DFT results

| formula | space group | case | functional | resistivity–mean free path product, constant-λ approximation [×10⁻¹⁶ Ω m²] |
|---|---|---|---|---|
| Ca4Rh3H12 | Im-3m, #229 | r2SCAN-optimized geometry | r2SCAN meta-GGA | 18.6 |